| compound | case | functional | remark | result |
|---|---|---|---|---|
| the reaction BH2Cl* → BH2* + Cl* on Co(0001) | - | r²SCAN+rVV10//rev-vdW-DF2 | the same calculation in rev-vdW-DF2 missed its lab check | activation energy from the adsorbed reactant 0.23 eV; saddle-point energy with respect to the gaseous reactant -1.97 eV |
| aqueous cleavage of the Si-O bond of SiH2(OSiH3)-OSiH3 (a cluster model of hydrogen silsesquioxane) by acid hydrolysis with H3O⁺ | 3 additional explicit water molecules, 1 M etchant, associative mechanism | r²SCAN-D4/SMD//B3LYP-D4 | this method missed its lab check; the change with temperature is unreliable; probably too high, as the hydronium must stay beside the bond | log10 of the pseudo-first-order Eyring rate constant per bond in s⁻¹ at 80 °C and 1 mol/L etchant -0.2; log10 of the pseudo-first-order Eyring rate constant per bond in s⁻¹ at 160 °C and 1 mol/L etchant 0.4 |